Simulation summary

baddeleyite-type hafnium dioxide, substitutional Br impurity at the O site, charge 0, spin 1/2, on the O site with 3 Hf at a mean 2.08 Å, about C1 symmetry, nucleus: Br with 3 Hf at 2.49 to 2.68 Å and 4 O at 2.60 to 2.84 Å, part of the defect, 2.49 Å from the atom with the most spin by PBEsol on HSE06 geometries (remark: the isotropic part lacks core polarization) => isotropic ⁷⁹Br hyperfine coupling a -13.0 MHz, axial ⁷⁹Br hyperfine coupling b (A∥ = a + 2b) -2.37 MHz